Simulation summary

r2SCAN+rVV10 predicts that Na2ZnSiO4 (Pc) has a heat of formation of -2.37 eV per atom. r²SCAN gives the ZnGa4P4S (11-23) surface (R3m) (remark: may be polar) a surface energy per unit area of 1.04 J/m2.